DFT results

When Pd9AgAl2 (P4/mmm) is calculated with DFT (r2SCAN), the plasma frequency is 4.11 eV, the rms Fermi velocity is 3.53 ×10⁵ m/s, the resistivity times mean free path is 12.3 ×10⁻¹⁶ Ω m², the lowest plasma frequency is 3.94 eV, the highest plasma frequency is 4.20 eV and the resistivity times mean free path along best axis is 12.1 ×10⁻¹⁶ Ω m².
We ran DFT (r2SCAN) on Ti7P4 (C2/m) and found that its states at the Fermi level is 0.64 per eV per atom.
We ran DFT (r2SCAN) on MgBe2H6 (Ibam) and found that its electron density of states mass is 0.62 m_e, its effective density of conduction states at 300 K is 1.2e+19 per cm³, its distance to the next conduction band is 0.71 eV, its hole mass is 1.4 m_e, its hole density of states mass is 3.4 m_e and its effective density of valence states at 300 K is 1.6e+20 per cm³.
We ran DFT (r2SCAN) on Zr3CuS (Cmcm) and found that its quadrupole coupling size (S) is 1.50 MHz and its highest NQR line (S) is 0.778 MHz.
We ran r²SCAN shifted to the HSE06 gap on CuUO4 (P21/c) and found that its refractive index at 589 nm (at 3° from c) is 2.19, its refractive index at 589 nm (at 4° from b) is 2.30 and its refractive index at 589 nm (nearly perpendicular to the bc plane) is 2.43.
We ran DFT (r2SCAN) on Sr2Pd4GaGe3 (P-4m2) (remark: metallic, and in good metals electrons carry most of the heat) and found that its bulk over shear modulus is 3.06, its longitudinal sound speed is 4.20 km/s, its transverse sound speed is 2.01 km/s, its mean sound speed is 2.26 km/s, its Debye temperature is 248 K and its minimum lattice thermal conductivity is 0.63 W/(m K).
We ran hybrid DFT (HSE06) on Cu6TaNbTe8 (P-4m2) and found that its theoretical band gap with spin-orbit coupling is 1.44 eV.
We ran DFT (r2SCAN) on Ti8WSb2 (Immm) and found that its states at Fermi level with spin-orbit coupling is 0.64 per eV per atom.
When Cs3YTh2S6 (C2/m) is calculated with r²SCAN+rVV10, the states at the Fermi level is 0.51 per eV per atom.
When KSrBeCl5 (C2/c) is calculated with r²SCAN+rVV10, the field gradient Vzz (K) is -2.45 ×10²¹ V/m², the field gradient's asymmetry (K) is 0.89, the quadrupole coupling size (K) is 3.57 MHz, the highest NQR line (K) is 2.01 MHz, the field gradient Vzz (Sr) is -7.29 ×10²¹ V/m² and the field gradient's asymmetry (Sr) is 0.42.
We ran DFT (r2SCAN) on Sc2NiS (Cmcm) (remark: metallic, and in good metals electrons carry most of the heat) and found that its bulk over shear modulus is 2.17, its longitudinal sound speed is 6.21 km/s, its transverse sound speed is 3.32 km/s, its mean sound speed is 3.71 km/s, its Debye temperature is 428 K and its minimum lattice thermal conductivity is 1.1 W/(m K).
We ran DFT (r2SCAN) on ZrNb3Mn8 (Cm) and found that its nearest neighbours (Mn–Mn) is 2.46 Å, its nearest neighbours (Nb–Mn) is 2.81 Å and its nearest neighbours (Zr–Mn) is 2.94 Å.
We ran r²SCAN+rVV10 on Rb2PtTe2 (Immm) and found that its electron mass (along a) is 0.28 m_e, its electron mass (along b) is 0.40 m_e and its electron mass (along c) is 7.4 m_e.
When BaLuCuTe2Se (Cmcm) is calculated with r²SCAN+rVV10, the energy above hull is 1 meV/atom, the cohesive energy is 4.66 eV/atom, the density is 7.03 g/cm³ and the formation energy with spin-orbit coupling is -1.543 eV/atom.
We ran DFT (r2SCAN) on SrCa2Pt2 (P4/mbm) and found that its resistivity times mean free path along worst axis is 61.4 ×10⁻¹⁶ Ω m².
We ran r²SCAN with spin–orbit coupling on K2AuOH (P21/m) and found that its r2SCAN gap with the coupling is 2.46 eV.